Calculated properties

NbWS2Se2 (space group P3m1, #156), under biaxial strain of -0.8% in the (0001) plane; PBE+D3(BJ); average volume per atom: 18.9 Å^3/atom